Cu2Pt2Fe in C2/m by r²SCAN -> unscreened plasma frequency 5.43 eV, square root of the mean-square Fermi velocity 6.12 ×10⁵ m/s, electrical resistivity times electron MFP 11.4 ×10⁻¹⁶ Ω m², ωp,min 5.27 eV, max. plasma freq. 5.55 eV, product of resistivity and electron mean free path along the most favourable axis 10.3 ×10⁻¹⁶ Ω m²
Fe12Dy2P7 in Pm by r²SCAN -> unscreened plasma frequency 1.18 eV, square root of the mean-square Fermi velocity 1.15 ×10⁵ m/s, electrical resistivity times electron MFP 44.2 ×10⁻¹⁶ Ω m², ωp,min 1.11 eV, max. plasma freq. 1.27 eV, product of resistivity and electron mean free path along the most favourable axis 39.0 ×10⁻¹⁶ Ω m²
Y2Ir3ZnGe4 in P-4m2 by r²SCAN -> unscreened plasma frequency 4.21 eV, square root of the mean-square Fermi velocity 5.11 ×10⁵ m/s, electrical resistivity times electron MFP 15.1 ×10⁻¹⁶ Ω m², ωp,min 2.43 eV, max. plasma freq. 4.86 eV, product of resistivity and electron mean free path along the most favourable axis 11.4 ×10⁻¹⁶ Ω m²
Sr2PdRhN2 in Pmmm by r²SCAN -> unscreened plasma frequency 4.73 eV, square root of the mean-square Fermi velocity 6.62 ×10⁵ m/s, electrical resistivity times electron MFP 15.0 ×10⁻¹⁶ Ω m², ωp,min 1.30 eV, max. plasma freq. 6.11 eV, product of resistivity and electron mean free path along the most favourable axis 10.1 ×10⁻¹⁶ Ω m²
Hf4GeP7 in Pm by r²SCAN -> unscreened plasma frequency 2.72 eV, square root of the mean-square Fermi velocity 5.55 ×10⁵ m/s, electrical resistivity times electron MFP 39.4 ×10⁻¹⁶ Ω m², ωp,min 0.94 eV, max. plasma freq. 3.70 eV, product of resistivity and electron mean free path along the most favourable axis 22.5 ×10⁻¹⁶ Ω m²
AmTl3S3 in P2_1/m by r2SCAN+rVV10 -> unscreened plasma frequency 1.04 eV, square root of the mean-square Fermi velocity 1.76 ×10⁵ m/s, electrical resistivity times electron MFP 89.5 ×10⁻¹⁶ Ω m², ωp,min 0.37 eV, max. plasma freq. 1.70 eV, product of resistivity and electron mean free path along the most favourable axis 34.9 ×10⁻¹⁶ Ω m²
GaCu5La6 in Cmmm by r²SCAN -> unscreened plasma frequency 3.56 eV, square root of the mean-square Fermi velocity 4.10 ×10⁵ m/s, electrical resistivity times electron MFP 17.4 ×10⁻¹⁶ Ω m², ωp,min 3.47 eV, max. plasma freq. 3.61 eV, product of resistivity and electron mean free path along the most favourable axis 16.7 ×10⁻¹⁶ Ω m²
Au2RhBa5O in Cmc2_1 by r²SCAN -> unscreened plasma frequency 1.93 eV, square root of the mean-square Fermi velocity 3.06 ×10⁵ m/s, electrical resistivity times electron MFP 42.9 ×10⁻¹⁶ Ω m², ωp,min 1.44 eV, max. plasma freq. 2.42 eV, product of resistivity and electron mean free path along the most favourable axis 28.1 ×10⁻¹⁶ Ω m²
Ni2La3 in R-3c by r²SCAN -> unscreened plasma frequency 2.45 eV, square root of the mean-square Fermi velocity 2.99 ×10⁵ m/s, electrical resistivity times electron MFP 26.7 ×10⁻¹⁶ Ω m², ωp,min 2.13 eV, max. plasma freq. 2.98 eV, product of resistivity and electron mean free path along the most favourable axis 17.2 ×10⁻¹⁶ Ω m²
Ag9ZnAl2 in P4/mmm by r²SCAN -> unscreened plasma frequency 7.53 eV, square root of the mean-square Fermi velocity 11.2 ×10⁵ m/s, electrical resistivity times electron MFP 10.2 ×10⁻¹⁶ Ω m², ωp,min 7.10 eV, max. plasma freq. 7.74 eV, product of resistivity and electron mean free path along the most favourable axis 9.62 ×10⁻¹⁶ Ω m²
Ga2AgLa in Pnma by r²SCAN -> unscreened plasma frequency 1.24 eV, square root of the mean-square Fermi velocity 3.67 ×10⁵ m/s, electrical resistivity times electron MFP 123 ×10⁻¹⁶ Ω m², ωp,min 0.99 eV, max. plasma freq. 1.40 eV, product of resistivity and electron mean free path along the most favourable axis 98.7 ×10⁻¹⁶ Ω m²
Pd14AuZn in Amm2 by r²SCAN -> unscreened plasma frequency 4.50 eV, square root of the mean-square Fermi velocity 3.31 ×10⁵ m/s, electrical resistivity times electron MFP 10.0 ×10⁻¹⁶ Ω m², ωp,min 3.53 eV, max. plasma freq. 5.05 eV, product of resistivity and electron mean free path along the most favourable axis 8.20 ×10⁻¹⁶ Ω m²
Y4GeTe3 in I4/mmm by r2SCAN+rVV10 -> unscreened plasma frequency 3.92 eV, square root of the mean-square Fermi velocity 6.54 ×10⁵ m/s, electrical resistivity times electron MFP 21.9 ×10⁻¹⁶ Ω m², ωp,min 3.21 eV, max. plasma freq. 4.23 eV, product of resistivity and electron mean free path along the most favourable axis 19.2 ×10⁻¹⁶ Ω m²
Pt7MgAs2 in I4/mmm by r²SCAN -> unscreened plasma frequency 5.14 eV, square root of the mean-square Fermi velocity 6.57 ×10⁵ m/s, electrical resistivity times electron MFP 13.2 ×10⁻¹⁶ Ω m², ωp,min 4.94 eV, max. plasma freq. 5.53 eV, product of resistivity and electron mean free path along the most favourable axis 11.6 ×10⁻¹⁶ Ω m²
La5ZnPb3 in P63/mcm by r²SCAN -> unscreened plasma frequency 2.12 eV, square root of the mean-square Fermi velocity 2.68 ×10⁵ m/s, electrical resistivity times electron MFP 32.4 ×10⁻¹⁶ Ω m², ωp,min 1.29 eV, max. plasma freq. 3.20 eV, product of resistivity and electron mean free path along the most favourable axis 15.4 ×10⁻¹⁶ Ω m²
Ga3Rh4La2Ge in P-4m2 by r²SCAN -> unscreened plasma frequency 3.54 eV, square root of the mean-square Fermi velocity 4.08 ×10⁵ m/s, electrical resistivity times electron MFP 17.5 ×10⁻¹⁶ Ω m², ωp,min 2.33 eV, max. plasma freq. 4.01 eV, product of resistivity and electron mean free path along the most favourable axis 13.9 ×10⁻¹⁶ Ω m²
Cu2Pd4Mg2B in I4/mmm by r²SCAN -> unscreened plasma frequency 4.85 eV, square root of the mean-square Fermi velocity 6.35 ×10⁵ m/s, electrical resistivity times electron MFP 14.8 ×10⁻¹⁶ Ω m², ωp,min 4.55 eV, max. plasma freq. 5.39 eV, product of resistivity and electron mean free path along the most favourable axis 11.8 ×10⁻¹⁶ Ω m²
Al3Cu2Pd2 in R-3m by r²SCAN -> unscreened plasma frequency 7.66 eV, square root of the mean-square Fermi velocity 11.2 ×10⁵ m/s, electrical resistivity times electron MFP 9.47 ×10⁻¹⁶ Ω m², ωp,min 6.59 eV, max. plasma freq. 8.14 eV, product of resistivity and electron mean free path along the most favourable axis 8.48 ×10⁻¹⁶ Ω m²
Sc3Sn5 in Fddd by r²SCAN -> unscreened plasma frequency 2.67 eV, square root of the mean-square Fermi velocity 3.94 ×10⁵ m/s, electrical resistivity times electron MFP 29.0 ×10⁻¹⁶ Ω m², ωp,min 2.54 eV, max. plasma freq. 2.84 eV, product of resistivity and electron mean free path along the most favourable axis 26.5 ×10⁻¹⁶ Ω m²
AlTi2B2 in Cmmm by r²SCAN -> unscreened plasma frequency 3.42 eV, square root of the mean-square Fermi velocity 3.98 ×10⁵ m/s, electrical resistivity times electron MFP 17.6 ×10⁻¹⁶ Ω m², ωp,min 2.71 eV, max. plasma freq. 3.74 eV, product of resistivity and electron mean free path along the most favourable axis 13.1 ×10⁻¹⁶ Ω m²
SnPt7Sb2 in I4/mmm by r²SCAN -> unscreened plasma frequency 3.46 eV, square root of the mean-square Fermi velocity 6.44 ×10⁵ m/s, electrical resistivity times electron MFP 28.3 ×10⁻¹⁶ Ω m², ωp,min 3.36 eV, max. plasma freq. 3.66 eV, product of resistivity and electron mean free path along the most favourable axis 26.9 ×10⁻¹⁶ Ω m²
Ag4MgY5 in P4/mmm by r²SCAN -> unscreened plasma frequency 4.10 eV, square root of the mean-square Fermi velocity 4.74 ×10⁵ m/s, electrical resistivity times electron MFP 14.7 ×10⁻¹⁶ Ω m², ωp,min 3.71 eV, max. plasma freq. 4.28 eV, product of resistivity and electron mean free path along the most favourable axis 13.9 ×10⁻¹⁶ Ω m²
InMgSc2N in P4/mmm by r²SCAN -> unscreened plasma frequency 1.31 eV, square root of the mean-square Fermi velocity 3.66 ×10⁵ m/s, electrical resistivity times electron MFP 132 ×10⁻¹⁶ Ω m², ωp,min 1.29 eV, max. plasma freq. 1.36 eV, product of resistivity and electron mean free path along the most favourable axis 129 ×10⁻¹⁶ Ω m²
RhLaSb2 in P4/nmm by r2SCAN+rVV10 -> unscreened plasma frequency 3.72 eV, square root of the mean-square Fermi velocity 4.70 ×10⁵ m/s, electrical resistivity times electron MFP 19.1 ×10⁻¹⁶ Ω m², ωp,min 2.41 eV, max. plasma freq. 4.23 eV, product of resistivity and electron mean free path along the most favourable axis 15.5 ×10⁻¹⁶ Ω m²
BiGaZn in F-43m by r²SCAN -> unscreened plasma frequency 1.13 eV, square root of the mean-square Fermi velocity 5.32 ×10⁵ m/s, electrical resistivity times electron MFP 229 ×10⁻¹⁶ Ω m²
MoUB4 in Cmmm by r²SCAN -> unscreened plasma frequency 1.79 eV, square root of the mean-square Fermi velocity 1.77 ×10⁵ m/s, electrical resistivity times electron MFP 29.1 ×10⁻¹⁶ Ω m², ωp,min 1.66 eV, max. plasma freq. 1.91 eV, product of resistivity and electron mean free path along the most favourable axis 24.9 ×10⁻¹⁶ Ω m²
CuCoLa2Ge4 in Amm2 by r²SCAN -> unscreened plasma frequency 2.42 eV, square root of the mean-square Fermi velocity 3.22 ×10⁵ m/s, electrical resistivity times electron MFP 29.6 ×10⁻¹⁶ Ω m², ωp,min 1.78 eV, max. plasma freq. 2.90 eV, product of resistivity and electron mean free path along the most favourable axis 22.8 ×10⁻¹⁶ Ω m²
Pt8Rh2Co in C2/m by r²SCAN -> unscreened plasma frequency 4.77 eV, square root of the mean-square Fermi velocity 3.34 ×10⁵ m/s, electrical resistivity times electron MFP 8.41 ×10⁻¹⁶ Ω m², ωp,min 4.27 eV, max. plasma freq. 5.29 eV, product of resistivity and electron mean free path along the most favourable axis 6.97 ×10⁻¹⁶ Ω m²
AsP in C2/m by r2SCAN+rVV10 -> unscreened plasma frequency 0.68 eV, square root of the mean-square Fermi velocity 2.74 ×10⁵ m/s, electrical resistivity times electron MFP 311 ×10⁻¹⁶ Ω m², ωp,min 0.60 eV, max. plasma freq. 0.77 eV, product of resistivity and electron mean free path along the most favourable axis 240 ×10⁻¹⁶ Ω m²
Ir3RuTi4 in Fmmm by r²SCAN -> unscreened plasma frequency 5.40 eV, square root of the mean-square Fermi velocity 4.35 ×10⁵ m/s, electrical resistivity times electron MFP 7.90 ×10⁻¹⁶ Ω m², ωp,min 4.39 eV, max. plasma freq. 6.76 eV, product of resistivity and electron mean free path along the most favourable axis 5.06 ×10⁻¹⁶ Ω m²
VTe2 in C2/m by r2SCAN+rVV10 -> unscreened plasma frequency 2.91 eV, square root of the mean-square Fermi velocity 4.11 ×10⁵ m/s, electrical resistivity times electron MFP 29.2 ×10⁻¹⁶ Ω m², ωp,min 2.21 eV, max. plasma freq. 3.42 eV, product of resistivity and electron mean free path along the most favourable axis 20.0 ×10⁻¹⁶ Ω m²
In6Mg5Sc in Immm by r²SCAN -> unscreened plasma frequency 5.91 eV, square root of the mean-square Fermi velocity 8.76 ×10⁵ m/s, electrical resistivity times electron MFP 13.0 ×10⁻¹⁶ Ω m², ωp,min 5.63 eV, max. plasma freq. 6.18 eV, product of resistivity and electron mean free path along the most favourable axis 12.2 ×10⁻¹⁶ Ω m²